{"compound": "In_P near the Al₂O₃/In-terminated InP(001) interface", "system": "1.1 Å into the InP from interface 2, the lower cation-terminated (001) face of InP against Al2O3, at a site bonded to 4 In", "method": "TASK", "remark": "one site in one model; shallow levels aren't counted; includes a wider rearrangement of the stack", "stable defect charge at E_F − E_V = 0, with E_V that of InP [e]": 2, "thermodynamically stable charge state at E_F = E_CBM in InP [e]": -2}